aqueous [Ba(C4H5O6)(H2O)8]⁺ ion, tricapped trigonal prismatic, singlet, ligand bound by 1 carboxyl O, protonated at alcohol O ×2 and carboxyl O; ligand, in any protonation state: L-tartrate
functional: B3LYP-D4/C-PCM with no outer waters
maximum harmonic vibrational wavenumber: 3850 cm⁻¹

[GeCl2(H2O)](aq), trigonal-pyramidal geometry, singlet state
functional: B3LYP-D4/C-PCM with no outer waters
maximum harmonic vibrational wavenumber: 3773 cm⁻¹

aqueous [Ru(NH3)4(H2O)2]4+ complex, triplet state, octahedral geometry
functional: B3LYP-D4/C-PCM with no outer waters
maximum harmonic vibrational wavenumber: 3743 cm⁻¹

[Co(C6H18N4)(H2O)2]2+ in water, octahedral, quartet, ligand bound by 4 amine N; ligand, in any protonation state: triethylenetetramine
functional: B3LYP-D4/C-PCM with no outer waters
maximum harmonic vibrational wavenumber: 3837 cm⁻¹

[Ce(C5H7O2)(H2O)6]³⁺ dissolved in water, square antiprismatic, singlet, ligand bound by 2 carbonyl O; ligand, in any protonation state: acetylacetonate
functional: B3LYP-D4/C-PCM with no outer waters
maximum harmonic vibrational wavenumber: 3821 cm⁻¹

[WF4(OH)(H2O)]− in water, triplet state, octahedral geometry
functional: B3LYP-D4/C-PCM with no outer waters
maximum harmonic vibrational wavenumber: 3790 cm⁻¹

[Fe(C6H6NO6)(H2O)2](aq), distorted octahedral, sextet, ligand bound by 1 amine N and 3 carboxyl O; ligand, in any protonation state: nitrilotriacetate
functional: B3LYP-D4/C-PCM with no outer waters
maximum harmonic vibrational wavenumber: 3822 cm⁻¹

aqueous [Ru(C2H7NO)2(H2O)2]²⁺, octahedral, singlet, ligand bound by 2 alcohol OH and 2 amine N, protonated at coordinated alcohol O ×2; ligand, in any protonation state: ethanolamine
functional: B3LYP-D4/C-PCM with no outer waters
maximum harmonic vibrational wavenumber: 3819 cm⁻¹